DFT results

Ti3RhC2 (P63/mmc) / linear response in r2SCAN / total EPC strength: 0.25
trigonal TmAl2Ge2 (P-3m1) / linear response in r2SCAN / total EPC strength: 0.32
orthorhombic Sr2CuGeSi2 (Pmm2), spin-orbit: if heavy / linear response in r2SCAN / total EPC strength: 0.36
Mg2TiIn4 (Cmmm) / linear response in PBEsol / total EPC strength: 0.56
hexagonal HoPdZn (P-62m) / linear response in r2SCAN / total EPC strength: 0.67
Ca3LaIn4 (R-3m) / linear response in r2SCAN / total EPC strength: 0.53
Zr3Cu4Ga4 (Immm) / linear response in r2SCAN / total EPC strength: 0.28
hexagonal TlSc4Se3 (P63/mmc) / linear response in r2SCAN / total EPC strength: 0.65
tetragonal ZrTaN (P4/nmm) / linear response in r2SCAN / total EPC strength: 0.52
rhombohedral La2Cu15Al2 (R-3m) / linear response in PBEsol / total EPC strength: 0.49
hexagonal YZrB4 (P6/mmm) / linear response in r2SCAN / total EPC strength: 0.28
Ti4GaAl5 (P4/m), spin-orbit: if heavy / linear response in r2SCAN / total EPC strength: 0.27